{"compound": "RuI3 adsorbed on Ru/Si-terminated CsCl-type RuSi(110)", "method": "rev-vdW-DF2", "nearest-neighbour Ru_ads–Si_surf distance [angstrom]": 2.31, "shortest adsorbate-surface Ru-Ru bond length [angstrom]": 2.85, "nearest-neighbour I_ads–Ru_surf distance [angstrom]": 2.80, "maximum Ru-I bond length within the adsorbate [angstrom]": 2.80}